compound & space group & system & theory & result \\
\hline
CdPd3S4 & P42/m & - & r2SCAN+rVV10 & formation energy -0.45 eV/atom \\
thorium tetraboride & P4/mbm & - & DFT-r2SCAN & magnetic moment per atom 0.00 μ_B/atom \\
Sc$_3$PtCu$_2$ & P-3m1 & - & DFT-r2SCAN & rms electron velocity at the Fermi level 4.66 10⁵ m/s; plasma frequency along the a axis 4.29 eV; ω$_p$ (E ∥ b) 4.29 eV; plasma frequency ω$_p$ along c 4.24 eV \\
SrCdSbH & P3m1 & (11-22) surface & r2SCAN+rVV10 & surface energy σ 0.71 J m-2 \\
La$_3$Pt$_4$Zn$_7$ & Immm & (123) facet & DFT-r2SCAN & surface energy σ 0.98 J m-2 \\
Sc$_{17}$RuMo$_3$O$_{36}$ & P1 & - & DFT-HSE06 & theoretical band gap E$_g$ 1.76 eV \\
VNi7Si16 & Fm-3m & - & DFT-r2SCAN & formation energy -0.29 eV/atom \\
TmBiTe$_3$ & R-3m & - & r2SCAN+U+rVV10 & volume per atom 34.3 A^3/atom \\